Calculated properties

portlandite (CaH2O2), neutral native calcium interstitial (Ca_i), 45-atom cell, μ_i = μ_i(pure element) by HSE06+D3(BJ) (remark: doubtful: it includes the strain energy of another functional's geometry) -> defect formation energy 2.4 eV